Q: What does r²SCAN+rVV10 give for 1T-MnSe2 (space group P-3m1)?
A: The mean Bader basin volume (Mn) is 10.2 Å³ and the mean Bader basin volume (Se) is 26.1 Å³.

Q: What does r²SCAN give for VMoP2 (space group Pmc21)?
A: The mean Bader basin volume (V) is 9.4 Å³, the mean Bader basin volume (Mo) is 13.6 Å³ and the mean Bader basin volume (P) is 16.6 Å³.

Q: What does r²SCAN+rVV10 give for NaScGeTe3 (space group P21/m)?
A: The mean Bader basin volume (Na) is 10.8 Å³, the mean Bader basin volume (Sc) is 11.8 Å³, the mean Bader basin volume (Ge) is 21.0 Å³ and the mean Bader basin volume (Te) is 44.5 Å³.

Task: estimate the r²SCAN+rVV10 result for C11H15N5O3S (space group P2_1).
Answer: mean Bader basin volume (C) 7.4 Å³, mean Bader basin volume (H) 5.4 Å³, mean Bader basin volume (O) 15.0 Å³, mean Bader basin volume (N) 13.9 Å³ and mean Bader basin volume (S) 27.7 Å³